Task: estimate the MACE-MPA-0 (machine-learned potential) result for Ti3MoIr2 (Cmmm) (-1% biaxial strain in the (001) plane).
Answer: energy relative to the unstrained cell 2.871 meV/atom and mean in-plane stress, positive in tension -3.058 GPa

Q: What does vdW-DF2 give for InAlP2 (P-4m2) (+3% biaxial strain in the (001) plane, other dimensions held)?
A: The energy relative to the unstrained cell is 17.49 meV/atom and the mean in-plane stress, positive in tension is 3.589 GPa.

Task: estimate the PBEsol result for NaICl2 (C2/c) (+2% biaxial strain in the (001) plane, other dimensions held).
Answer: energy relative to the unstrained cell 2.225 meV/atom and mean in-plane stress, positive in tension 0.562 GPa

Task: estimate the PBEsol result for C3GeSi4 (I-42m, #121) (+1.6% uniaxial strain along [001], other dimensions held).
Answer: energy relative to the unstrained cell 2.627 meV/atom and uniaxial stress, positive in tension 4.327 GPa

Task: estimate the Tersoff (force field) result for beryllia (BeO) (P42/mnm, #136) (+2.4% biaxial strain in the (100) plane, other dimensions held).
Answer: energy relative to the unstrained cell 14.23 meV/atom and mean in-plane stress, positive in tension 11.15 GPa

Q: What does PBEsol give for zinc telluride (ZnTe) (F-43m, #216) (+2.4% uniaxial strain along [110], other dimensions held)?
A: The energy relative to the unstrained cell is 3.382 meV/atom and the uniaxial stress, positive in tension is 2.019 GPa.

Q: What does PET-OMat-S (machine-learned potential) give for hexagonal Al4C4Si (+0.75% uniaxial strain along [11-20])?
A: The energy relative to the unstrained cell is 0.576 meV/atom and the uniaxial stress, positive in tension is 2.174 GPa.

Task: estimate the r²SCAN+D3(BJ) result for niobium diphosphide (NbP2) (C2/m, #12) (+1% biaxial strain in the (001) plane, other dimensions held).
Answer: energy relative to the unstrained cell 3.865 meV/atom and mean in-plane stress, positive in tension 3.806 GPa

Task: estimate the MACE-MPA-0+D3(BJ) (machine-learned potential) result for HfO6ScTa (P42nm, #102) (+4.5% uniaxial strain along [100]).
Answer: energy relative to the unstrained cell 10.02 meV/atom and uniaxial stress, positive in tension 6.215 GPa

Task: estimate the GFN1-xTB (tight binding) result for MoS5Se3W3 (P3m1, #156) (+1.6% uniaxial strain along [11-20]) (remark: doubtful: it relaxed to a cell whose proportions differ from the given one's by over 8%).
Answer: energy relative to the unstrained cell 2.392 meV/atom and uniaxial stress, positive in tension 2.623 GPa

Q: What does PET-OMat-S (machine-learned potential) give for AsBiLu2O8 (C2, #5) (+1.2% biaxial strain in the (001) plane) (remark: doubtful: the cells may differ in a second way, such as a distortion that only some of them made, so their differences needn't come from the stated change)?
A: The energy relative to the unstrained cell is 1.508 meV/atom and the mean in-plane stress, positive in tension is 0.783 GPa.

Task: estimate the PBEsol+D3(BJ) result for Al2As2InN (P3m1, #156) (+1.5% biaxial strain in the (0001) plane).
Answer: energy relative to the unstrained cell 4.725 meV/atom and mean in-plane stress, positive in tension 2.541 GPa